Computed values

We ran r2SCANh on ScRbO2 (P6_3/mmc) and found that its formation energy is -2.95 eV/atom. When double perovskite IrYSr2O6 (P2_1/c) is calculated with DFT-r2SCAN, the formation energy is -2.60 eV/atom. When GaCd2AgO4 (I-42m) is calculated with DFT-HSE06, the formation energy is -1.13 eV/atom. We ran DFT-r2SCAN on Fe2Mn3Si3 (P6_3/mcm) and found that its formation energy is -0.37 eV/atom. We ran r2SCAN+rVV10 on LiBS3 (Pnma) and found that its formation energy is -0.73 eV/atom. We ran r2SCAN+rVV10 on Al6RhLa (P4/mmm) and found that its formation energy is -0.57 eV/atom. We ran DFT-r2SCAN on Ca5Al5Sb (P-6m2) and found that its formation energy is -0.50 eV/atom. When CuTaO3 (C2/m) is calculated with DFT-HSE06, the formation energy is -2.20 eV/atom.